Simulation summary

r2SCAN predicts that an O atom (bonded to 1 In, 1 Ga and 2 Zn; 3.04 Å from the defect) at an O vacancy (charge +2; the missing O was bonded to 2 In, 1 Ga and 1 Zn; nearest metals In at 2.4 Å, In at 2.5 Å, Zn at 2.5 Å, Ga at 2.9 Å and Ga at 3.4 Å) in non-crystalline InGaZnO4 formed by cooling at 3 kelvin per picosecond (remark: not checked against measurements; a learned potential made the glass; without the cell's charged background, about 0.2 eV higher per unit of positive charge; with the core hole its sign may differ) has an initial-state contribution to the O 1s binding energy shift from the average over O atoms in the defect-free film of 0.46 eV and an initial-state O 1s core-level binding energy shift relative to the same atom in the defect-free structure of 0.23 eV.